Calculated properties

PBEsol on HSE06 geometries predicts that a defect pair of hafnium at the aluminum position and zirconium at the aluminum position in α-Al₂O₃ (charge +1, spin 1/2, about C3 symmetry, nucleus: Al with 6 O at 1.81 to 2.01 Å, 3.65 Å from the atom with the most spin, mean of 3 alike) has a ²⁷Al quadrupolar coupling constant of 2.48 MHz and a Voronoi spin population of the atom of 0.002 electrons.
r2SCAN on HSE06 geometries predicts that B on Al's site next to Zr on Al's site in wurtzite AlN (P63mc) (charge -1, spin 1, about Cs symmetry, nucleus: Al with 4 N at 1.90 to 1.91 Å, 2.97 Å from the atom with the most spin, mean of 2 alike) (remark: sensitive to the k-mesh) has a ²⁷Al quadrupolar coupling constant of 3.70 MHz and a Voronoi spin population of the atom of 0.115 electrons.
DD-PBE0 on HSE06 geometries predicts that Al on Hf's site next to interstitial Cu in monoclinic HfO2 (P21/c) (charge +3, spin 1/2, about C1 symmetry, nucleus: Al with 6 O at 1.85 to 2.18 Å and 1 Cu at 2.53 Å, part of the defect, 2.96 Å from the atom with the most spin) has a ²⁷Al quadrupolar coupling constant of 5.37 MHz and a Voronoi spin population of the atom of -0.003 electrons.
PBEsol on HSE06 geometries predicts that Al on Zr's site next to interstitial H in HfZrO4 (Pc) (polar orthorhombic phase, Hf and Zr in alternate (001) planes, charge -1, spin 1/2, about C1 symmetry, nucleus: Al with 6 O at 1.88 to 2.04 Å, part of the defect, 3.91 Å from the atom with the most spin) (remark: this charge is never the stable one) has a ²⁷Al quadrupolar coupling constant of 3.10 MHz and a Voronoi spin population of the atom of 0.000 electrons.